First-principles data

With DD-PBE0 on HSE06 geometries, we obtain for a Zn–Sb defect pair (ZnSi–SbSi) in diamond cubic Si (charge 0, spin 1/2, about Cs symmetry, nucleus: Si with 4 Si at 2.35 to 2.36 Å, 3.79 Å from the atom with the most spin, mean of 2 alike, the lower in isotropic coupling's size of 2 such) (remark: probably depends on the cell's size) a spin-up minus spin-down electron count in the atom's Voronoi cell of 0.014 electrons.
Calculations on a F–P defect pair (F(i)–P(Si)) in α-quartz SiO2 (No. 154) (charge +1, spin 1/2, about C1 symmetry, nucleus: F with 1 Si at 1.64 Å, part of the defect, 3.49 Å from the atom with the most spin) with r²SCAN on HSE06 geometries (remark: HSE06, which gave the structure, may spread the hole too far) yield a spin-up minus spin-down electron count in the atom's Voronoi cell of 0.012 electrons.
With r²SCAN on HSE06 geometries, we obtain for a vacancy–In defect pair (VO–InHf) in monoclinic HfO2 (No. 14) (charge -2, spin 1/2, on the O site with 3 Hf at a mean 2.08 Å, about C1 symmetry, nucleus: In with 3 O at 2.17 to 2.36 Å, part of the defect, 3.06 Å from the atom with the most spin) a spin-up minus spin-down electron count in the atom's Voronoi cell of 0.047 electrons.
Calculations on Au at an interstitial site (Au(i)) in β-Si3N4 (charge 0, spin 1/2, about C3h symmetry, nucleus: Si with 4 N at 1.73 to 1.74 Å, 3.96 Å from the atom with the most spin, mean of 6 alike) with r²SCAN on HSE06 geometries yield a spin-up minus spin-down electron count in the atom's Voronoi cell of 0.002 electrons.
Calculations on a vacancy of Si in 4H-SiC (P63mc) (4H polytype, charge -3, spin 1/2, on the quasi-cubic site of Si, about Cs symmetry, nucleus: C with 3 Si at 1.78 to 1.79 Å, 3.39 Å from the atom with the most spin, mean of 2 alike) with r²SCAN on HSE06 geometries yield a spin-up minus spin-down electron count in the atom's Voronoi cell of 0.075 electrons.
Calculations on a missing Hf atom (VHf) in hafnon (HfSiO4) (charge +2, spin 1, about C2 symmetry, nucleus: Si with 4 O at 1.62 to 1.63 Å, 3.38 Å from the atom with the most spin) with PBEsol on HSE06 geometries (remark: the state is in doubt) yield a spin-up minus spin-down electron count in the atom's Voronoi cell of 0.000 electrons.